compound, space group, case, observed, method, result
delta′-niobium nitride, #194, NiAs-type before relaxation, -, DFT-r2SCAN, density of states within about 0.2 eV of the Fermi energy 0.281 states/eV per atom; Fermi velocity averaged over the Fermi surface 4.813 10⁵ m/s
AlInN2, Cm, -, -, DFT-r2SCAN, length of lattice vector a 12.12 angstrom; cell length b 3.305 angstrom; lattice constant c 5.782 angstrom; mass density 5.500 g/cc; avg. NN distance r_NN 1.958 angstrom; conventional unit cell angle β 117.7 °
TaWGe, #156, -, -, DFT-PBE, formation energy from the elements 0.29 eV per atom
Au2PbPAs, #38, -, -, DFT-PBEsol, density of states within about 0.2 eV of the Fermi energy 0.327 states/eV per atom
TiMoSi4, #22, +1% uniaxial strain parallel to [100], -, DFT (LDA), density of states within about 0.2 eV of the Fermi energy 0.380 states/eV per atom
gray antimony (Sb), -, -2% (0001) biaxial strain, "unstrained Sb (A7, R-3m): a = 4.307, c = 11.273 Å (299 K); unstrained Sb (R-3m): density 6.69 g/cm³ (300 K)", DFT-PBEsol, length of lattice vector a 4.238 angstrom; lattice constant c 11.29 angstrom; mass density 6.907 g/cc; avg. NN distance r_NN 2.916 angstrom; shortest Sb nearest-neighbour distance 2.916 angstrom; distance from Sb to its farthest first-shell neighbor 3.276 angstrom
HfMoN2, #164, -0.8% (10-10) biaxial strain, -, DFT-PBE, strain-induced change in total energy 2.847 meV atom⁻¹; mean biaxial stress (tension positive) -5.179 GPa
HfTiN2, #59, -, -, DFT-PBE, distance from Hf to its farthest first-shell neighbor 2.261 angstrom